DFT results

## yttrium hafnium nitride Y3HfN4 (Cmmm)
r²SCAN results
rms vibrational amplitude of N in the a direction at 298 K: 0.065 Å
r.m.s. amplitude of vibration of nitrogen parallel to the b axis at 298 K: 0.066 Å
r.m.s. amplitude of thermal vibration of N along the c-axis at T = 298 K: 0.065 Å

## copper manganese indium sulfide CuMnIn4S8 (R3m)
r²SCAN results
r.m.s. amplitude of thermal vibration of Cu along the c-axis at T = 298 K: 0.119 Å
298 K rms displacement ⟨u_⊥c²⟩^(1/2) of copper atoms: 0.124 Å
r.m.s. amplitude of thermal vibration of Mn along the c-axis at T = 298 K: 0.091 Å
298 K rms displacement ⟨u_⊥c²⟩^(1/2) of manganese atoms: 0.105 Å
r.m.s. amplitude of thermal vibration of In along the c-axis at T = 298 K: 0.106 Å
298 K rms displacement ⟨u_⊥c²⟩^(1/2) of indium atoms: 0.104 Å

## BaZn3(BO3)2F2 (P-3)
r²SCAN results
r.m.s. amplitude of thermal vibration of Ba along the c-axis at T = 298 K: 0.099 Å
298 K rms displacement ⟨u_⊥c²⟩^(1/2) of barium atoms: 0.096 Å
r.m.s. amplitude of thermal vibration of Zn along the c-axis at T = 298 K: 0.097 Å
298 K rms displacement ⟨u_⊥c²⟩^(1/2) of zinc atoms: 0.077 Å
r.m.s. amplitude of thermal vibration of B along the c-axis at T = 298 K: 0.093 Å
298 K rms displacement ⟨u_⊥c²⟩^(1/2) of boron atoms: 0.070 Å

## orthorhombic Mn2B
r²SCAN results
rms vibrational amplitude of Mn in the a direction at 298 K: 0.052 Å
r.m.s. amplitude of vibration of manganese parallel to the b axis at 298 K: 0.052 Å
r.m.s. amplitude of thermal vibration of Mn along the c-axis at T = 298 K: 0.054 Å
rms vibrational amplitude of B in the a direction at 298 K: 0.068 Å
r.m.s. amplitude of vibration of boron parallel to the b axis at 298 K: 0.081 Å
r.m.s. amplitude of thermal vibration of B along the c-axis at T = 298 K: 0.062 Å

## intermetallic MnAu4 (I4/m)
r²SCAN results
r.m.s. amplitude of thermal vibration of Mn along the c-axis at T = 298 K: 0.095 Å
298 K rms displacement ⟨u_⊥c²⟩^(1/2) of manganese atoms: 0.096 Å
r.m.s. amplitude of thermal vibration of Au along the c-axis at T = 298 K: 0.095 Å
298 K rms displacement ⟨u_⊥c²⟩^(1/2) of gold atoms: 0.094 Å

## Sr6ScAl(BO3)6 (R-3)
r²SCAN results
r.m.s. amplitude of thermal vibration of Sr along the c-axis at T = 298 K: 0.080 Å
298 K rms displacement ⟨u_⊥c²⟩^(1/2) of strontium atoms: 0.080 Å
r.m.s. amplitude of thermal vibration of Sc along the c-axis at T = 298 K: 0.064 Å
298 K rms displacement ⟨u_⊥c²⟩^(1/2) of scandium atoms: 0.070 Å
r.m.s. amplitude of thermal vibration of Al along the c-axis at T = 298 K: 0.062 Å
298 K rms displacement ⟨u_⊥c²⟩^(1/2) of aluminum atoms: 0.068 Å

## Fe3Ge2O8 (P2_1/c)
r2SCAN+U results
rms vibrational amplitude of Fe in the a direction at 298 K: 0.072 Å
r.m.s. amplitude of vibration of iron parallel to the b axis at 298 K: 0.070 Å
r.m.s. amplitude of thermal vibration of Fe along the c-axis at T = 298 K: 0.070 Å
rms vibrational amplitude of Ge in the a direction at 298 K: 0.062 Å
r.m.s. amplitude of vibration of germanium parallel to the b axis at 298 K: 0.061 Å
r.m.s. amplitude of thermal vibration of Ge along the c-axis at T = 298 K: 0.063 Å

## CsRbWS4 (P21/m)
r2SCAN+rVV10 results
rms vibrational amplitude of W in the a direction at 298 K: 0.136 Å
r.m.s. amplitude of vibration of tungsten parallel to the b axis at 298 K: 0.134 Å
r.m.s. amplitude of thermal vibration of W along the c-axis at T = 298 K: 0.132 Å
rms vibrational amplitude of S in the a direction at 298 K: 0.170 Å
r.m.s. amplitude of vibration of sulfur parallel to the b axis at 298 K: 0.170 Å
r.m.s. amplitude of thermal vibration of S along the c-axis at T = 298 K: 0.171 Å

## strontium palladium iridium oxide SrPdIrO6 (P-31c)
r²SCAN results
r.m.s. amplitude of thermal vibration of Sr along the c-axis at T = 298 K: 0.078 Å
298 K rms displacement ⟨u_⊥c²⟩^(1/2) of strontium atoms: 0.094 Å
r.m.s. amplitude of thermal vibration of Pd along the c-axis at T = 298 K: 0.083 Å
298 K rms displacement ⟨u_⊥c²⟩^(1/2) of palladium atoms: 0.062 Å
r.m.s. amplitude of thermal vibration of Ir along the c-axis at T = 298 K: 0.085 Å
298 K rms displacement ⟨u_⊥c²⟩^(1/2) of iridium atoms: 0.061 Å

## SrAl4Sb2O12 (I4/m)
r²SCAN results
r.m.s. amplitude of thermal vibration of O along the c-axis at T = 298 K: 0.062 Å
298 K rms displacement ⟨u_⊥c²⟩^(1/2) of oxygen atoms: 0.071 Å

## ZnFeGaO4 (Imma)
r2SCAN+U results
rms vibrational amplitude of Ga in the a direction at 298 K: 0.059 Å
r.m.s. amplitude of vibration of gallium parallel to the b axis at 298 K: 0.068 Å
r.m.s. amplitude of thermal vibration of Ga along the c-axis at T = 298 K: 0.063 Å
rms vibrational amplitude of O in the a direction at 298 K: 0.068 Å
r.m.s. amplitude of vibration of oxygen parallel to the b axis at 298 K: 0.069 Å
r.m.s. amplitude of thermal vibration of O along the c-axis at T = 298 K: 0.069 Å

## Cu4O(PO4)2 (Pnma)
r²SCAN results
rms vibrational amplitude of O in the a direction at 298 K: 0.078 Å
r.m.s. amplitude of vibration of oxygen parallel to the b axis at 298 K: 0.098 Å
r.m.s. amplitude of thermal vibration of O along the c-axis at T = 298 K: 0.111 Å

## Rb2UO2Cl4·2H2O (P-1)
r²SCAN results
rms vibrational amplitude of O in the a direction at 298 K: 0.202 Å
r.m.s. amplitude of vibration of oxygen parallel to the b axis at 298 K: 0.219 Å
r.m.s. amplitude of thermal vibration of O along the c-axis at T = 298 K: 0.195 Å
rms vibrational amplitude of H in the a direction at 298 K: 0.308 Å
r.m.s. amplitude of vibration of hydrogen parallel to the b axis at 298 K: 0.293 Å
r.m.s. amplitude of thermal vibration of H along the c-axis at T = 298 K: 0.282 Å

## Ba2Mn2Bi2O (P63/mmc)
r2SCAN+rVV10 results
r.m.s. amplitude of thermal vibration of Ba along the c-axis at T = 298 K: 0.104 Å
298 K rms displacement ⟨u_⊥c²⟩^(1/2) of barium atoms: 0.107 Å
r.m.s. amplitude of thermal vibration of Mn along the c-axis at T = 298 K: 0.095 Å
298 K rms displacement ⟨u_⊥c²⟩^(1/2) of manganese atoms: 0.108 Å
r.m.s. amplitude of thermal vibration of Bi along the c-axis at T = 298 K: 0.109 Å
298 K rms displacement ⟨u_⊥c²⟩^(1/2) of bismuth atoms: 0.098 Å

## InTeI (P21/c)
r2SCAN+rVV10 results
rms vibrational amplitude of In in the a direction at 298 K: 0.194 Å
r.m.s. amplitude of vibration of indium parallel to the b axis at 298 K: 0.139 Å
r.m.s. amplitude of thermal vibration of In along the c-axis at T = 298 K: 0.144 Å
rms vibrational amplitude of Te in the a direction at 298 K: 0.166 Å
r.m.s. amplitude of vibration of tellurium parallel to the b axis at 298 K: 0.150 Å
r.m.s. amplitude of thermal vibration of Te along the c-axis at T = 298 K: 0.142 Å

## scandium indium sulfide ScIn2S4 (Imma)
r²SCAN results
rms vibrational amplitude of Sc in the a direction at 298 K: 0.107 Å
r.m.s. amplitude of vibration of scandium parallel to the b axis at 298 K: 0.114 Å
r.m.s. amplitude of thermal vibration of Sc along the c-axis at T = 298 K: 0.108 Å
rms vibrational amplitude of In in the a direction at 298 K: 0.115 Å
r.m.s. amplitude of vibration of indium parallel to the b axis at 298 K: 0.118 Å
r.m.s. amplitude of thermal vibration of In along the c-axis at T = 298 K: 0.118 Å

## KPrSiS4 (P21)
r2SCAN+rVV10 results
rms vibrational amplitude of Si in the a direction at 298 K: 0.098 Å
r.m.s. amplitude of vibration of silicon parallel to the b axis at 298 K: 0.103 Å
r.m.s. amplitude of thermal vibration of Si along the c-axis at T = 298 K: 0.107 Å
rms vibrational amplitude of S in the a direction at 298 K: 0.115 Å
r.m.s. amplitude of vibration of sulfur parallel to the b axis at 298 K: 0.127 Å
r.m.s. amplitude of thermal vibration of S along the c-axis at T = 298 K: 0.114 Å

## Ti2Fe3Sb2 (R3m)
r²SCAN results
r.m.s. amplitude of thermal vibration of Ti along the c-axis at T = 298 K: 0.069 Å
298 K rms displacement ⟨u_⊥c²⟩^(1/2) of titanium atoms: 0.068 Å
r.m.s. amplitude of thermal vibration of Fe along the c-axis at T = 298 K: 0.067 Å
298 K rms displacement ⟨u_⊥c²⟩^(1/2) of iron atoms: 0.065 Å
r.m.s. amplitude of thermal vibration of Sb along the c-axis at T = 298 K: 0.064 Å
298 K rms displacement ⟨u_⊥c²⟩^(1/2) of antimony atoms: 0.063 Å

## Hf5Si4 (P41212)
r²SCAN results
r.m.s. amplitude of thermal vibration of Hf along the c-axis at T = 298 K: 0.061 Å
298 K rms displacement ⟨u_⊥c²⟩^(1/2) of hafnium atoms: 0.060 Å
r.m.s. amplitude of thermal vibration of Si along the c-axis at T = 298 K: 0.068 Å
298 K rms displacement ⟨u_⊥c²⟩^(1/2) of silicon atoms: 0.067 Å

## barium rhenium oxide Ba2ReO5 (Pnma)
r²SCAN results
rms vibrational amplitude of Ba in the a direction at 298 K: 0.095 Å
r.m.s. amplitude of vibration of barium parallel to the b axis at 298 K: 0.091 Å
r.m.s. amplitude of thermal vibration of Ba along the c-axis at T = 298 K: 0.091 Å
rms vibrational amplitude of Re in the a direction at 298 K: 0.071 Å
r.m.s. amplitude of vibration of rhenium parallel to the b axis at 298 K: 0.064 Å
r.m.s. amplitude of thermal vibration of Re along the c-axis at T = 298 K: 0.066 Å

## Ca2CuO2Br2 (I4/mmm)
r2SCAN+rVV10 results
r.m.s. amplitude of thermal vibration of Br along the c-axis at T = 298 K: 0.108 Å
298 K rms displacement ⟨u_⊥c²⟩^(1/2) of bromine atoms: 0.109 Å

## MgZn2-type CrBe2
r²SCAN results
r.m.s. amplitude of thermal vibration of Cr along the c-axis at T = 298 K: 0.055 Å
298 K rms displacement ⟨u_⊥c²⟩^(1/2) of chromium atoms: 0.056 Å
r.m.s. amplitude of thermal vibration of Be along the c-axis at T = 298 K: 0.070 Å
298 K rms displacement ⟨u_⊥c²⟩^(1/2) of beryllium atoms: 0.069 Å

## cadmium zinc selenide CdZn3Se4 (Amm2)
r2SCAN+rVV10 results
rms vibrational amplitude of Se in the a direction at 298 K: 0.105 Å
r.m.s. amplitude of vibration of selenium parallel to the b axis at 298 K: 0.107 Å
r.m.s. amplitude of thermal vibration of Se along the c-axis at T = 298 K: 0.105 Å

## InAlP2 (I-42d)
r²SCAN results
r.m.s. amplitude of thermal vibration of In along the c-axis at T = 298 K: 0.094 Å
298 K rms displacement ⟨u_⊥c²⟩^(1/2) of indium atoms: 0.093 Å
r.m.s. amplitude of thermal vibration of Al along the c-axis at T = 298 K: 0.086 Å
298 K rms displacement ⟨u_⊥c²⟩^(1/2) of aluminum atoms: 0.088 Å
r.m.s. amplitude of thermal vibration of P along the c-axis at T = 298 K: 0.085 Å
298 K rms displacement ⟨u_⊥c²⟩^(1/2) of phosphorus atoms: 0.085 Å